- Cu4CaSrO4 in I-4m2, #119: B3LYP (remark: doubtful: it includes the strain energy of another functional's geometry) E_mix (ref. SrCu2O2 and CaCu2O2, both I41/amd) 5.353 meV/atom
- Ga4Ni2CoCa in R-3m, #166, (11-20) facet, slab thickness = 10.0 Å: AM05 density of states N(E) averaged over approximately E_F ± 0.2 eV 0.770 states/eV per atom
- fergusonite LaNbO4 in C2/c, S substituting for O (site 2 of 2), 1 in 16: DFT-r2SCAN (remark: doubtful: it includes the strain energy of another functional's geometry) substitution energy E_sub 3.72 eV
- Ni2Pd2AsP in P4mm, #99: PBEsol+DMFT calculated E_g 0.00 eV
- Co2LaGeN in Cmcm, #63: DFT-PBEsol magnetic moment per atom 0.13 μB/atom
- FeSr2As2O6 in C2/m, #12, neutral oxygen self-interstitial (O_i), 33-atom supercell: HISS calculated energy gap between occupied and unoccupied states 4.079 eV, total magnetization of the cell 12 Bohr magnetons, maximum local spin moment 3.567 Bohr magnetons
- Cd2UO5 in C2/c, #15: r2SCANh calculated maximum bandgap in the neighbourhood of the Fermi energy 3.235 eV, calculated energy gap between occupied and unoccupied states 3.235 eV
- AuYLaSi3 in Fmmm, #69, lanthanum-site calcium (Ca_La), 1/4 substitution: r2SCAN+D3(BJ)-ATM+SOC density of states N(E) averaged over approximately E_F ± 0.4 eV 0.328 states/eV per atom